Simulation summary

| formula | space group | functional | result |
|---|---|---|---|
| trizinc diantimonide (Zn$_3$Sb$_2$) | Pn$\bar{3}$m | PET-OMat-S (machine-learned potential) | average volume per atom 26.3 Å³ per atom |
| Ti$_2$TaCo$_6$Pt$_3$ | Pmm2 | PET-OMat-S (machine-learned potential) | bulk modulus K 200 GPa |